Simulation summary

Formula, Symmetry, System, Method, Remark, Result
gas-phase protolysis MoH2(EtCp)2 + N2H4 → MoH(NH2NH)(EtCp)2 + H2, -, -, ωB97M-V//ωB97X-D3(BJ), -, Eckart-barrier tunneling enhancement factor at the highest saddle point at 100 °C 1.2; Eckart-barrier tunneling enhancement factor at the highest saddle point at 200 °C 1.1; Eckart-barrier tunneling enhancement factor at the highest saddle point at 300 °C 1.1; Eckart-barrier tunneling enhancement factor at the highest saddle point at 400 °C 1.1
N_O in amorphous In-Ga-Zn-O (In:Ga:Zn = 3:1:2), -, "charge +1, as N bonded to an O, with O bonded to Ga at 2.00 Å, Zn at 2.03 Å, and N bonded to Zn at 1.93 Å, In at 2.19 Å, In at 2.26 Å", r2SCAN, a learned potential made the glass, "oxygen–nitrogen bond length 1.480 angstrom; highest defect-mode frequency in the harmonic, fixed-host approximation 833 cm^-1; Bader charge q_Bader of that O -0.88 e; Bader charge q_Bader of that N -0.85 e"
(101) surface of α-cristobalite SiO₂ with 4.9 Q³ silanols per nm², -, "reaction O-AlEt(OH)* + H2O → O-Al(OH)2* + C2H6 (co-reactant's ligand exchange; following O-H* + AlEt3 → O-AlEt2* + C2H6 and then O-AlEt2* + H2O → O-AlEt(OH)* + C2H6; the grafted Al is bonded to one O and one OH of the surface), 1.63 nm² cell", transition-state theory on RPBE//r²SCAN+rVV10, r2SCAN+rVV10 missed its lab check on barriers, "log10 reaction rate (s⁻¹ per free site, from the gas, 1 Torr, 200 °C) -4.6; log10 reaction rate (s⁻¹ per free site, from the gas, 1 Torr, 300 °C) -3.5; log10 reaction rate (s⁻¹ per free site, from the gas, 1 Torr, 400 °C) -2.7; base-10 log of the elementary-step rate constant, in s⁻¹, from the adsorbed initial state at 100 °C -5.3; base-10 log of the elementary-step rate constant, in s⁻¹, from the adsorbed initial state at 200 °C -1.5; base-10 log of the elementary-step rate constant, in s⁻¹, from the adsorbed initial state at 300 °C 0.9"
β-ZrF4(-111), -, "reaction Zr* + 4 F* + 4 HI(g) → Zr vacancy + ZrI4(g) + 4 HF(g) at a top Zr atom (originally bonded to 6 F), 1.80 nm² cell", r²SCAN+rVV10, this method missed its lab check on which materials etch, ΔE_overall per atom removed 3.89 eV
a-In–Ga–Zn–O with cation ratio In:Ga:Zn = 4:1:1, -, "O atom (bonded to 3 In and 1 Zn at 1.97 to 2.29 Å), defect-free, quenched sample 6", r²SCAN with semicore states, such values missed their lab check; a learned potential made the glass, ¹⁷O C_Q -2.46 MHz
cubic ruthenium aluminide, #221, "randomly distributed substitutional P on Al sites, 2.8 per 100 lattice sites, or 6% of the Al sites", PBEsol, -, density 8.12 g/cc; volume change relative to the perfect crystal with the same number of lattice sites (uncertainty at least 0.5 percentage points) -0.5 %
reaction Rh(acac)(cod)* → Rh(cyclo[CH2CH2CHCHCH2CHCHCH])(acac)* + H* on Rh(211) precovered with 11.2 H per nm², -, "1.78 nm² cell, acac: acetylacetonate, cod: 1,5-cyclooctadiene", rev-vdW-DF2, this method missed its lab check on clean surfaces' barriers; the clean surface was searched harder than the layer; it binds differently on the clean surface, "transition-state destabilisation relative to the clean surface, both energies referenced to the gas (positive = less stable) 1.88 eV"
the reaction CH3OH* → CH3* + OH* on Ru(10-15) precovered with 1.8 (EtCp) per nm², -, 1.69 nm² cell, harmonic transition-state theory on RPBE//rev-vdW-DF2, "any barrier to entering the layer is left out; only an estimate, as no saddle converged", "log10 γ (reaction probability per gas-phase collision with the surface, no blocking by the layer, 300 °C) -9.4"
β-Si₃N₄(0001) surface with 6.0 NH₂/nm² and 6.0 NH/nm², -, "reaction N-H* + GeF4 → N-GeF3* + HF (first ligand exchange), 1.50 nm² cell", r²SCAN+rVV10, this method missed its lab check on barriers, "activation energy from the adsorbed state 1.03 eV; relative energy of the TS (separated reactants = 0) -0.55 eV; backward activation energy from the adsorbed product complex 0.16 eV; overall barrier height including desorption, max(Ej − Ei) over all states i and later states j 1.21 eV"
"hydroxylated HfO₂ (monoclinic) (1̄11), 2.3 terminal + 2.3 bridging OH/nm^2", -, "reaction O-H* + SiMe3(NHSiMe3) → O-SiMe3* + SiMe3(NH2) (first ligand exchange), 1.31 nm² cell", r²SCAN+rVV10, not checked against measurements; a more strongly bound state lies off this path, adsorption energy before reaction (negative if bound) -1.16 eV
magnesia, -, "F atom occupying an O lattice site next to a Ti atom occupying a Mg lattice site (FO–TiMg), in its lowest form at each charge", r2SCAN, the supercell may bias an open shell's anisotropy; not checked against measurements, "lowest eigenvalue of the elastic dipole tensor in charge state +1, with the Fermi level at the VBM (positive for lattice expansion) 5.7 eV; elastic dipole tensor, middle principal component, q = +1, EF at VBM, positive if the defect expands the lattice 5.7 eV; largest elastic dipole eigenvalue at charge +1, Fermi energy at the valence-band maximum (positive if the lattice expands) 5.8 eV"
interstitial H in amorphous Sn-Zn oxide (Sn:Zn = 1:1), -, mean over sites, HSE06 + transition-state theory with r²SCAN prefactors, a learned potential made the glass; not checked against measurements; only 5 of 18 sites gave a value; in r2SCAN it would probably ionise first at most sites; a larger cell would probably lower r2SCAN's barrier at some sites, "log10 rate constant (s⁻¹) at 100 °C for transfer of H from metal to oxygen forming OH, lowest-barrier path, charge state -1 3.4; log10 rate constant (s⁻¹) at 250 °C for transfer of H from metal to oxygen forming OH, lowest-barrier path, charge state -1 6.2; log10 rate constant (s⁻¹) at 400 °C for transfer of H from metal to oxygen forming OH, lowest-barrier path, charge state -1 7.8"
Mo(CH₂CHCHCH₂)₃* → Mo(CH₂CHCHCH₂)₂* + CH₂CHCHCH₂* on Mo(110), -, -, r²SCAN+rVV10//rev-vdW-DF2, this method puts whole depositions too far uphill, "energy change of the surface reaction, each species adsorbed on its own -0.51 eV"
aqueous In-As scission with OH⁻ as the etching species (In(OH)₂(H₂O)-AsH₂ cluster for InAs), -, "2 further explicit waters, etchant at 1 mol/L, an alternative to the lowest path found, hydrolysis", LC-ωPBE-D3(BJ)/SMD//B3LYP-D4, "this method missed its lab check; a structure keeps a stray imaginary mode; the vibrations don't confirm a saddle; the metal has fewer neighbors than in many solids, so may react far more easily than its film; the metal may hold too few waters; ωB97M-V's barriers on metals are below measured ones", "ΔG‡(25 °C, largest rise from reactants or any earlier minimum) 116.6 kJ/mol"
formation of H₂O and GeHF(SiH₃)₂ from HF and GeH(OH)(SiH₃)₂ in aqueous solution, -, "undissociated molecules at 1 mol/L in pure water, no explicit solvent", ωB97M-V/C-PCM//B3LYP-D4, checked against only a few measurements, G(products) − G(reactants) at 25 °C -30.6 kJ/mol
amorphous In-Zn oxide (In:Zn = 1:3), -, "Zn atom (bonded to 4 O; 2.44 Å from the defect) at two interstitial H from a split H2 (charge 0; as one H on metal and a hydroxyl; the metals nearest to either H are Zn at 1.6 Å, Zn at 2.3 Å, Zn at 2.4 Å, Zn at 2.4 Å and Zn at 2.6 Å)", r2SCAN, such values missed their lab check; a learned potential made the glass, C_Q (e²qQ/h) of ⁶⁷Zn -13.9 MHz; quadrupolar asymmetry 0.61
hexagonal zirconium diboride, #191, "Ir atom occupying a Zr lattice site (IrZr), rich limits set by the pure elements or spontaneous vacancies, ignoring other compounds", PBEsol on r²SCAN geometries, not checked against measurements; may not be converged with the cell's size, "Ir impurity formation energy in the Zr-rich limit, referenced to bulk Ir 5.49 eV; Ir impurity formation energy in the B-rich limit, referenced to bulk Ir 2.25 eV"
"thermal ALD of Cu on Cu(111) from Cu(P(CH3)3)Cp, then O3, then H2", -, "doses: 10 Pa for 2 s then 100 Pa for 10 s then 100 Pa for 10 s, with 5 s purges", a mean-field microkinetic model on rev-vdW-DF2 (worse than guessing on published processes), "this model missed its lab check; the precursor already loosens a ligand as it lands; the model has no sink for the precursor's carbon, so any that stays limits growth; saturation is unsure, as dense layers rebuild the surface; self-limited growth", net Cu growth per cycle at 200 °C 3.2 atoms/nm²; net Cu growth per cycle at 300 °C 3.2 atoms/nm²; net Cu growth per cycle at 400 °C 4.4 atoms/nm²
reaction Ni(CH2CHCH2)(Cp)* → Ni(cyclo[CCHCHCHCH])(CH2CHCH2)* + H* on Al/Ni-terminated NiAl(110) precovered with 10.7 H per nm², -, 0.94 nm² cell, optB88-vdW//rev-vdW-DF2, the same calculation in rev-vdW-DF2 missed its lab check on clean surfaces' barriers, "reaction barrier measured from the adsorbed reactant 1.13 eV; saddle-point energy with respect to the gaseous reactant 0.46 eV; transition-state destabilisation relative to the clean surface, both energies referenced to the gas (positive = less stable) 0.26 eV"
reaction La(OAc)₃(g) + e⁻ → La(OAc)₂⁻(g) + OAc(g), -, -, B2GP-PLYP-D3(BJ)//ωB97X-D3(BJ), not checked against measurements, 0 K thermochemical limit for the reaction 5.58 eV
cleavage of SiH₂I₂* into SiH₂I* + I* on a TaSi₂(101̄2) slab terminated by Si and pre-covered by 7.9 CH₃O per nm², -, 1.53 nm² cell, harmonic transition-state theory on RPBE//rev-vdW-DF2, "the layer has a lower arrangement that the search missed; the surface itself rearranges; counts from the reactant's rearranged layer; the top may be too high, as its layer is in a higher form than the reactant's; the search may have missed a lower arrangement of the layer; may include a further rebuilding of the surface; the barrier may be far too high, as the top wasn't joined to the reactant; no saddle, as the path falls straight to the products; further bonds break past the saddle", "log10 γ (reaction probability per gas-phase collision with the surface, no blocking by the layer, 300 °C) -30.1"
"OH-saturated 4H-SiC(0001), each outermost Si carrying one OH", -, "ordered monolayer of the aminosilane C15H33NSi (O-H* + R-SiMe2(NMe2) → O-SiMe2R* + HNMe2, R = undec-10-enyl), 2.44 molecules per nm², 1 per cell", rev-vdW-DF2, this kind of calculation missed its lab check; on the hexagonally stacked one of this polytype's two terraces; such tilts were far too large, angle between the chain axis and the surface normal 62 degrees
amorphous gallium zinc oxide with an atomic Ga:Zn ratio of 2:1, -, "O atom (bonded to 2 Ga and 1 Zn; 3.15 Å from the defect) at an O vacancy holding one H (charge -1; as H on metal; the missing O was bonded to 3 Ga; nearest metals Ga at 1.2 Å, Ga at 1.8 Å, Ga at 2.8 Å, Ga at 2.9 Å and Zn at 3.5 Å)", LAK on r²SCAN geometries, such values missed their lab check; a learned potential made the glass; metals trap two of the electrons, ¹⁷O C_Q 5.00 MHz
gallium(III) nitride, -, "Al atom occupying a Ga lattice site next to a N monovacancy (AlGa–VN), net spin 1 μB at charge +2 and 0 μB at charge +1", r²SCAN + one-dimensional multiphonon theory with HSE06 coupling, "one charge is never the lowest (negative U); the pair isn't bound at some charges; one charge would lose its carrier to a band; other routes probably dominate; such values missed their lab check badly, and real capture can be far faster", electron capture cross section by direct multiphonon emission at 300 K for the defect in charge state +2 1.1e-19 cm²
"AlN, layered hexagonal, buckling suppressed by constraint, cation-site dopants Mg (16.7%) and Ti (16.7%)", -, "clamped to the wurtzite phase's (0001) plane at -1% biaxial strain, one quasi-random Al32Mg8Ti8N48 cell", r2SCAN, not checked against measurements, energy above the wurtzite film 335.0 meV per formula unit
gaseous Sc(OH), -, name: hydroxoscandium, binary-encounter-Bethe (BEB) theory on G0W0 levels//ωB97X-D3(BJ), not checked against measurements; spin-contaminated, σ_max (total electron-impact ionization) 7.40 Å²; E(σ_max) for electron-impact ionization 60 eV
Pca2₁ ZrO₂ with Mg on 3.12% and Ta on 6.25% of the cation sites, -, "stress-free, one quasi-random Zr29Ta2MgO64 cell, uniform polarization reversal with the polar and spacer layers swapping roles", HSE06 on r²SCAN+rVV10 geometries, "not checked against measurements; the band's highest image may be no saddle; may be too low, as this method's own top may lie elsewhere; another path to the same state is lower", ΔEsw (switching barrier) 34.0 meV per formula unit
ScAl, Pm-3m, "Ta on Sc's site, rich limits set by the pure elements or spontaneous vacancies, ignoring other compounds", optB86b-vdW on r²SCAN geometries, not checked against measurements, "Ta impurity formation energy in the Sc-rich limit, referenced to bulk Ta 1.44 eV; Ta impurity formation energy in the Al-rich limit, referenced to bulk Ta 0.48 eV"
F_O in amorphous In-Ga-Zn-O (In:Ga:Zn = 5:1:3), -, "at an O site originally bonded to Zn at 1.99 Å, In at 2.08 Å, Zn at 2.12 Å, In at 2.19 Å, Fermi level at the conduction band minimum, against ½F2 and ½O2", HISS, a learned potential made the glass; not checked against measurements; one site in one model; may include the glass's own relaxation, "defect formation energy, q = +1 -0.86 eV"
amorphous gallium zinc oxide with an atomic Ga:Zn ratio of 1:1, -, "Zn atom (bonded to 4 O; 3.41 Å from the defect) at an O vacancy holding two H (charge +2; as one H on metal and a hydroxyl; the missing O was bonded to 2 Ga and 1 Zn; nearest metals Ga at 1.7 Å, Ga at 1.9 Å, Zn at 2.3 Å, Zn at 2.7 Å and Ga at 3.4 Å)", LAK on r²SCAN geometries, such values missed their lab check; a learned potential made the glass, C_Q (e²qQ/h) of ⁶⁷Zn -29.6 MHz
TiN, Fm-3m, "Os on N's site, rich limits set by the pure elements or spontaneous vacancies, ignoring other compounds", PBEsol on r²SCAN geometries, not checked against measurements, "Os impurity formation energy in the Ti-rich limit, referenced to bulk Os 6.97 eV; Os impurity formation energy in the N-rich limit, referenced to bulk Os 9.51 eV"
amorphous In-Ga-Zn oxide (In:Ga:Zn = 3:2:1), -, "O atom (bonded to 2 In and 2 Ga; to 2 In and 1 Ga without the defect; 2.69 Å from the defect) at an O vacancy with two H 2.1 and 4.1 Å away (charge +2; as one H on metal and a hydroxyl; the missing O was bonded to 1 In and 2 Ga; the metals nearest to the vacant site are Ga at 2.4 Å, In at 2.5 Å, Ga at 2.6 Å, In at 3.2 Å and In at 3.3 Å)", LAK on r²SCAN geometries, such values missed their lab check; a learned potential made the glass, ¹⁷O C_Q 2.32 MHz